Calculated properties

* N on O's site in amorphous InGaZnO4 of low density (5.53 g/cm³), charge -1, as a nitride ion, with N bonded to Ga at 1.88 Å, Zn at 2.02 Å, In at 2.13 Å, In at 2.40 Å: DFT-r2SCAN (remark: a learned potential made the glass) ω<sub>max</sub> of the defect (harmonic, host fixed) 675 cm^-1, net atomic charge of that N from Bader analysis -1.51 e
* N_O defect in a-In-Zn-O (In/Zn = 1/3), charge -1, as a nitride ion, with N bonded to Zn at 1.91 Å, Zn at 1.93 Å, Zn at 1.94 Å, In at 2.05 Å: DFT-r2SCAN (remark: a learned potential made the glass) ω<sub>max</sub> of the defect (harmonic, host fixed) 658 cm^-1, net atomic charge of that N from Bader analysis -1.51 e
* interstitial F in amorphous In-Ga-Zn-O with an In:Ga:Zn atomic ratio of 4:1:1, q = -1, In–F–In bridging fluoride, bond lengths 2.11 and 2.18 Å: DFT-r2SCAN (remark: a learned potential made the glass) ω<sub>max</sub> of the defect (harmonic, host fixed) 447 cm^-1, net atomic charge of that F from Bader analysis -0.81 e
* F occupying the oxygen site in amorphous 1:3:2 In-Ga-Zn oxide, Q = +1, fluoride ion, CN = 2, F–Zn/F–In distances 1.94/2.29 Å: DFT-r2SCAN (remark: a learned potential made the glass) ω<sub>max</sub> of the defect (harmonic, host fixed) 390 cm^-1, net atomic charge of that F from Bader analysis -0.78 e
* Cl occupying the oxygen site in amorphous 1:1:4 In-Ga-Zn oxide, charge +1, as a chloride ion, with Cl bonded to Zn at 2.29 Å, In at 2.59 Å, Zn at 2.73 Å: DFT-r2SCAN (remark: a learned potential made the glass) ω<sub>max</sub> of the defect (harmonic, host fixed) 261 cm^-1, net atomic charge of that Cl from Bader analysis -0.65 e
* one N atom replacing one O atom in a-Ga<sub>2</sub>O<sub>3</sub>, charge -1, as a nitride ion, with N bonded to Ga at 1.84 Å, Ga at 1.87 Å, Ga at 1.93 Å, Ga at 2.18 Å: DFT-r2SCAN (remark: a learned potential made the glass) ω<sub>max</sub> of the defect (harmonic, host fixed) 858 cm^-1, net atomic charge of that N from Bader analysis -1.64 e
* F on O's site in amorphous In-Zn oxide (In:Zn = 1:2), charge -1, as a fluoride ion, with two electrons trapped near it, with F bonded to Zn at 1.98 Å, Zn at 2.26 Å, Zn at 2.39 Å: DFT-r2SCAN (remark: a learned potential made the glass; the ion has left its site, so it's more like an interstitial near a neutral vacancy; in a larger cell the conduction band may take its electrons) ω<sub>max</sub> of the defect (harmonic, host fixed) 311 cm^-1, net atomic charge of that F from Bader analysis -0.81 e
* interstitial F in amorphous In-Zn oxide (In:Zn = 1:1), charge -1, as a fluoride ion, with F bonded to Zn at 2.10 Å, Zn at 2.11 Å, In at 2.29 Å: DFT-r2SCAN (remark: a learned potential made the glass) ω<sub>max</sub> of the defect (harmonic, host fixed) 344 cm^-1, net atomic charge of that F from Bader analysis -0.81 e
* interstitial F in amorphous In-Ga-Zn-O with an In:Ga:Zn atomic ratio of 2:1:1, q = -1, In–F–In bridging fluoride, bond lengths 2.14 and 2.19 Å: DFT-r2SCAN (remark: a learned potential made the glass) ω<sub>max</sub> of the defect (harmonic, host fixed) 415 cm^-1, net atomic charge of that F from Bader analysis -0.80 e
* Cl occupying the oxygen site in amorphous 1:1:2 In-Ga-Zn oxide, charge -1, as a chloride ion, with two electrons trapped near it, with Cl bonded to Zn at 2.42 Å, Zn at 2.53 Å, In at 2.67 Å: DFT-r2SCAN (remark: a learned potential made the glass; in a larger cell the conduction band may take its electrons) ω<sub>max</sub> of the defect (harmonic, host fixed) 240 cm^-1, net atomic charge of that Cl from Bader analysis -0.67 e
* N_O defect in a-Ga-Zn-O (Ga/Zn = 1/5), defect charge -1, nitride anion with one Ga–N bond of 1.83 Å and three Zn–N bonds of 1.88, 1.96 and 1.99 Å: DFT-r2SCAN (remark: a learned potential made the glass) ω<sub>max</sub> of the defect (harmonic, host fixed) 712 cm^-1, net atomic charge of that N from Bader analysis -1.55 e
* N_O defect in a-In-Ga-O (In/Ga = 1/2), charge -1, as a nitride ion, with N bonded to Ga at 1.89 Å, Ga at 1.90 Å, Ga at 1.91 Å, In at 2.23 Å: DFT-r2SCAN (remark: a learned potential made the glass) ω<sub>max</sub> of the defect (harmonic, host fixed) 676 cm^-1, net atomic charge of that N from Bader analysis -1.62 e
* oxygen interstitial (O_i) in amorphous In<sub>2</sub>O<sub>3</sub>, charge -2, as an oxide ion, with O bonded to In at 2.08 Å, In at 2.16 Å, In at 2.32 Å, In at 2.35 Å: DFT-r2SCAN (remark: a learned potential made the glass) ω<sub>max</sub> of the defect (harmonic, host fixed) 547 cm^-1, net atomic charge of that O from Bader analysis -1.30 e
* one added water molecule (whole or as two hydroxyls) in amorphous In-Ga oxide (In:Ga = 1:1), charge 0, as two hydroxyls, with O bonded to Ga at 1.86 Å, In at 2.14 Å, and O bonded to Ga at 2.01 Å, In at 2.41 Å, In at 2.60 Å: DFT-r2SCAN (remark: a learned potential made the glass) ω<sub>max</sub> of the defect (harmonic, host fixed) 3667 cm^-1, average Bader charge of those O atoms -1.30 e
* F occupying the oxygen site in amorphous 5:1:3 In-Ga-Zn oxide, charge -1, as a fluoride ion, with two electrons trapped near it, with F bonded to In at 2.12 Å, In at 2.19 Å: DFT-r2SCAN (remark: a learned potential made the glass; in a larger cell the conduction band may take its electrons) ω<sub>max</sub> of the defect (harmonic, host fixed) 393 cm^-1, net atomic charge of that F from Bader analysis -0.79 e
* F occupying the oxygen site in amorphous 3:1:2 In-Ga-Zn oxide, charge -1, as a fluoride ion, with two electrons trapped near it, with F bonded to In at 2.08 Å, In at 2.43 Å: DFT-r2SCAN (remark: a learned potential made the glass; in a larger cell the conduction band may take its electrons; the ion has left its site, so it's more like an interstitial near a neutral vacancy) ω<sub>max</sub> of the defect (harmonic, host fixed) 385 cm^-1, net atomic charge of that F from Bader analysis -0.80 e